B2F3I3 [P-6], at 1 GPa; GW (G₀W₀@PBEsol); calculated smallest direct gap 4.621 eV
CO2 [P42/mnm], at 8 GPa; MVS; calculated smallest direct gap 8.330 eV
triclinic C16H11ClO [P1, #1]; mBEEF; calculated smallest direct gap 2.551 eV
orthorhombic CsNa2Bi [Pmmn, #59]; HSE06 (remark: doubtful); calculated smallest direct gap 0.512 eV
Sc2Se2Te [Immm]; r2SCAN0; calculated smallest direct gap 3.029 eV
rhombohedral PbHg2MgTe4 [R3m, #160]; Hartree-Fock; calculated smallest direct gap 6.302 eV
trigonal Be3Zn3S4Te2 [P3m1, #156], -0.75% biaxial strain in the (0001) plane; HLE17; calculated smallest direct gap 2.210 eV
triclinic C5H6N2O4 [P-1, #2], at 6 GPa; LC-ωPBE; calculated smallest direct gap 10.27 eV